Calculated properties

r2SCAN gives α-CTa2 (P-3m1) a density of states within about 0.2 eV of the Fermi level of 0.225 states/eV per atom and a mean Fermi velocity of 5.003 10⁵ m/s.